Computed values

- TaC(110) (space group F-43m), 5.0 Å film: GGA-PBEsol (remark: doubtful) density of states within about 0.2 eV of the Fermi energy 0.270 states/eV per atom
- Ga3PAsSb (space group Imm2): MACE-MPA-0 (machine-learned potential) minimum optical phonon frequency ω_min at the Γ point (imaginary modes negative) 62.11 cm-1